First-principles data

[WC] vanadium boride (VB₂) in #65: average DOS within approximately ±0.4 eV of the Fermi level = 0.385 states/eV per atom